Calculated properties

We ran r²SCAN+rVV10//rev-vdW-DF2 on splitting of chemisorbed RuH2 into adsorbed RuH and a hydrogen adatom on Al-terminated RuAl(100) (remark: this method puts whole depositions too far uphill) and found that its reaction energy for separately adsorbed reactants and products is 1.01 eV.
We ran r2SCAN on fluorine trapped by the titanium vacancy in cubic TiN (Fm-3m) (F coordinated by 3 Ti and 4 N, vacancy formation energy included, F referenced to F2 gas and removed Ti to elemental Ti) (remark: not checked against measurements) and found that its E_sol (no ZPE) is 3.44 eV and its zero-point-corrected energy of solution ΔE_sol is 3.49 eV.
We ran HSE06 on r²SCAN geometries on an H atom (neighbours Ga at 1.96 Å (which has 4 O); nearest O at 2.62 and 2.63 Å; H at 0.884 Å) at an O vacancy holding two H (charge +1; as H2; the missing O was bonded to 3 Ga; nearest metals Ga at 2.2 Å, Ga at 2.2 Å, Ga at 2.5 Å, In at 3.5 Å and Ga at 3.7 Å) in a-InGaO (In:Ga = 1:5) (remark: not checked against measurements; a learned potential made the glass; it may ionize in a larger cell; this form is never the stable one in HSE06) and found that its isotropic part of the ¹H hyperfine tensor is 166 MHz, its principal value of A(¹H) with the smallest magnitude is 150 MHz, its A_mid(¹H) (hyperfine principal value of intermediate magnitude) is 153 MHz and its strongest principal hyperfine coupling to the hydrogen-1 nucleus is 194 MHz.
We ran transition-state theory on RPBE with r²SCAN+rVV10's prefactor on an isolated molybdenum adatom on the (100) surface of copper subjected to 1.5% tensile biaxial strain (remark: not checked against measurements) and found that its hop frequency per pathway in the easiest direction at 25 °C is 27000 s⁻¹, its hop frequency per pathway in the easiest direction at 100 °C is 1.1e+06 s⁻¹, its hop frequency per pathway in the easiest direction at 250 °C is 7.4e+07 s⁻¹ and its hop frequency per pathway in the easiest direction at 400 °C is 7.7e+08 s⁻¹.
We ran PBE0-D3(BJ)//ωB97X-D3(BJ) on the gas-phase ion-pair formation e⁻ + WF5(NCO) → WF5⁺ + NCO⁻ + e⁻ (remark: not checked against measurements) and found that its thermochemical threshold Eth(0 K) is 9.38 eV.
We ran RPBE//rev-vdW-DF2 on TiI3 on Al-terminated γ-TiAl(110) (remark: the same calculation in rev-vdW-DF2 missed its lab check) and found that its adsorption energy E_ads (negative = bound) is -1.87 eV and its E_form (ref. Ti(s), HI(g), H2(g)) is -4.47 eV.
We ran transition-state theory on optB88-vdW//r²SCAN+rVV10 on the reaction Ru(cymene)(chd) → C16H21Ru* + H* (by C-H scission; Ru(cymene)(chd) = (1,3-cyclohexadiene)(p-cymene)ruthenium) at a full inhibitor layer of acetic acid (bound by AcOH → C2H3O2* + ½ H2; 7.6 per nm²) on bare (0001) face of ruthenium (A = 1.57 nm², P = 10 Pa) (remark: not checked against measurements; from a constrained structure, not a true saddle; the final products' energy is unknown; the inhibitors move aside, over an unknown barrier; with estimated vibrations) and found that its log10 of net reaction events per site per second at 150 °C, disregarding competing reactions is -50.0, its log10 of net reaction events per site per second at 250 °C, disregarding competing reactions is -41.0 and its log10 of net reaction events per site per second at 350 °C, disregarding competing reactions is -34.8.
We ran B2GP-PLYP-D3(BJ)//ωB97X-D3(BJ) on the gas-phase dissociative ionization e⁻ + MoO(acac) → Mo(acac)⁺ + O + 2 e⁻ (acac: acetylacetonato) (remark: not checked against measurements; a ground state's spin is unsure) and found that its thermochemical threshold Eth(0 K) is 12.74 eV.